Computed values

| formula | case | method | remark | result |
|---|---|---|---|---|
| adsorbate-free Ir(111) | band of the antisymmetric Ru-C stretch of CH bonded to two C and Ru (the lower in wavenumber of 2 such; one mode per cell) at the reacting site after the step Ru(EtCp)2 → C14H17Ru* + H* (Ru(EtCp)2 dissociates at a C-H bond of an ethyl's CH3), in-plane cell area of 1.0 nm² | r2SCAN+rVV10 | not checked against measurements; the product may have lower forms | per-cell infrared absorption intensity for light polarized normal to the surface 0.5 km/mol |
| Si(CH3)3* dissociation into Si(CH3)2* and CH3* on Co(0001) | - | rev-vdW-DF2 | not checked against measurements | Δ_rE for separately adsorbed species -0.15 eV |